amorphous ternary oxide containing indium and zinc in a mole ratio of 5 to 1, In atom (bonded to 6 O at 2.09 to 2.34 Å), defect-free, melt-quenched sample 5 by LAK on r2SCAN geometries (remark: such values missed their lab check, which had only other elements; a learned potential made the glass) -> C_Q(¹¹⁵In) -145 MHz
amorphous In-Ga-Zn oxide (In:Ga:Zn = 5:1:3), In atom (bonded to 6 O at 2.09 to 2.26 Å), defect-free, quenched sample 5 by r2SCAN with semicore states (remark: such values missed their lab check, which had only other elements; a learned potential made the glass) -> C_Q(¹¹⁵In) -141 MHz
amorphous In-Ga-Zn oxide (In:Ga:Zn = 1:1:4), In atom (bonded to 6 O; 3.56 Å from the defect) at an O vacancy holding one H (charge -1; as H on metal; the missing O was bonded to 1 Ga and 2 Zn; nearest metals Zn at 1.4 Å, Ga at 1.8 Å, Zn at 2.0 Å, Zn at 3.4 Å and In at 3.6 Å) by r2SCAN (remark: such values missed their lab check, which had only other elements; a learned potential made the glass; it may ionize in a larger cell; metals trap two of the electrons, and in HSE06 such forms are almost never as stable as charge +1) -> C_Q(¹¹⁵In) -120 MHz, η (EFG) 0.59
a-In–Ga–Zn–O with cation ratio In:Ga:Zn = 1:2:1, In atom (bonded to 4 O and 1 H; to 5 O without the defect; 2.26 Å from the defect) at an O vacancy holding one H (charge +1; as H on metal; the missing O was bonded to 2 In and 1 Ga; nearest metals Ga at 1.9 Å, In at 2.3 Å, In at 2.3 Å, Zn at 3.0 Å and In at 3.7 Å) by LAK on r2SCAN geometries (remark: such values missed their lab check, which had only other elements; a learned potential made the glass) -> C_Q(¹¹⁵In) -273 MHz
amorphous ternary oxide containing indium and zinc in a mole ratio of 1 to 1, In atom (bonded to 6 O; to 5 O without the defect; 3.18 Å from the defect) at interstitial H (charge -1; as a hydroxyl; nearest metals In at 2.6 Å, In at 2.7 Å, In at 3.2 Å, In at 3.2 Å and In at 3.4 Å) by HSE06 on r2SCAN geometries (remark: such values missed their lab check, which had only other elements; a learned potential made the glass; it may ionize in a larger cell; metals trap two of the electrons, and in HSE06 such forms are almost never as stable as charge +1; the sign means little, as η is near 1) -> C_Q(¹¹⁵In) -315 MHz
amorphous In-Zn oxide (In:Zn = 2:1), In atom (bonded to 7 O; 3.89 Å from the defect) at interstitial H (charge -1; as H on metal; nearest metals In at 1.8 Å, Zn at 2.2 Å, Zn at 2.5 Å, In at 2.7 Å and In at 3.0 Å) by HSE06 on r2SCAN geometries (remark: such values missed their lab check, which had only other elements; a learned potential made the glass; usually not the lowest form at this charge; includes a lasting rearrangement of the glass) -> C_Q(¹¹⁵In) -93 MHz
amorphous form of In$_{2}$O$_{3}$, In atom (with a share of the trapped electrons; neighbours O at 2.14, 2.17 and 2.18 Å; H at 2.08 Å; nearest metal In at 2.85 Å; 1.69 Å from the defect) at an O vacancy holding one H (charge -1; as H on metal; the missing O was bonded to 3 In; nearest metals In at 1.7 Å, In at 1.9 Å, In at 2.2 Å, In at 3.3 Å and In at 3.7 Å) by r2SCAN (remark: such values missed their lab check, which had only other elements; a learned potential made the glass; the structure isn't a minimum in HSE06; it may ionize in a larger cell; metals trap two of the electrons, and in HSE06 such forms are almost never as stable as charge +1) -> C_Q(¹¹⁵In) -246 MHz, η (EFG) 0.17
a-In–Ga–Zn–O with cation ratio In:Ga:Zn = 3:2:1, In atom (bonded to 5 O; 3.73 Å from the defect) at an O vacancy holding one H (charge -1; as H on metal; the missing O was bonded to 2 In, 1 Ga and 1 Zn; nearest metals Zn at 1.8 Å, Ga at 2.0 Å, In at 2.2 Å, In at 2.6 Å and In at 3.3 Å) by r2SCAN (remark: such values missed their lab check, which had only other elements; a learned potential made the glass; it may ionize in a larger cell; metals trap two of the electrons, and in HSE06 such forms are almost never as stable as charge +1; includes a lasting rearrangement of the glass; the sign means little, as η is near 1) -> C_Q(¹¹⁵In) 241 MHz, η (EFG) 0.99
amorphous In-Ga oxide (In:Ga = 2:1), In atom (bonded to 6 O; 3.39 Å from the defect) at an O vacancy holding one H (charge -1; as H on metal; the missing O was bonded to 1 In and 2 Ga; nearest metals Ga at 1.8 Å, Ga at 2.0 Å, In at 2.4 Å, Ga at 2.8 Å and In at 3.1 Å) by HSE06 on r2SCAN geometries (remark: such values missed their lab check, which had only other elements; a learned potential made the glass; it may ionize in a larger cell; metals trap two of the electrons, and in HSE06 such forms are almost never as stable as charge +1) -> C_Q(¹¹⁵In) 152 MHz
a-In–Ga–Zn–O with cation ratio In:Ga:Zn = 3:1:1, In atom (neighbours O at 2.05, 2.09, 2.15 and 2.18 Å; H at 1.81 Å; nearest metal Zn at 3.08 Å; 1.81 Å from the defect) at interstitial H (charge -1; as H on metal; nearest metals In at 1.8 Å, In at 1.9 Å, In at 3.1 Å, In at 3.3 Å and Ga at 3.4 Å) by r2SCAN (remark: such values missed their lab check, which had only other elements; a learned potential made the glass; usually not the lowest form at this charge; the sign means little, as η is near 1) -> C_Q(¹¹⁵In) 148 MHz, η (EFG) 0.97
a-In–Ga–Zn–O with cation ratio In:Ga:Zn = 3:1:2, In atom (with a share of the trapped electrons; neighbours O at 2.08, 2.09, 2.14 and 2.14 Å; H at 1.98 Å; nearest metal Zn at 3.11 Å; 1.98 Å from the defect) at an O vacancy with one H 3.3 Å away (charge -1; as H on metal; the missing O was bonded to 3 In and 1 Zn; the metals nearest to the vacant site are In at 1.7 Å, In at 2.1 Å, In at 2.5 Å, In at 2.7 Å and Zn at 3.7 Å) by r2SCAN (remark: such values missed their lab check, which had only other elements; a learned potential made the glass; it may ionize in a larger cell; metals trap two of the electrons, and in HSE06 such forms are almost never as stable as charge +1) -> C_Q(¹¹⁵In) -135 MHz, η (EFG) 0.49
a-In–Ga–Zn–O with cation ratio In:Ga:Zn = 1:4:1, In atom (bonded to 5 O and 1 H; to 6 O without the defect; 1.87 Å from the defect) at an O vacancy holding one H (charge +1; as H on metal; the missing O was bonded to 1 In, 1 Ga and 1 Zn; nearest metals Ga at 1.9 Å, In at 2.1 Å, Zn at 2.2 Å, Ga at 3.5 Å and Zn at 3.6 Å) by LAK on r2SCAN geometries (remark: such values missed their lab check, which had only other elements; a learned potential made the glass) -> C_Q(¹¹⁵In) 166 MHz